Simulation summary

Q: What does r²SCAN give for Cl substituting for Ni at the Σ3 (111)[1-10] symmetric tilt grain boundary in fluorite NiSi2 (one solute atom per 0.88 nm²) (remark: not checked against measurements; the solute relaxes over 1 Å off that site)?
A: The segregation energy from a substitutional site in bulk NiSi2 (negative if bound) (most stable site) is -2.88 eV.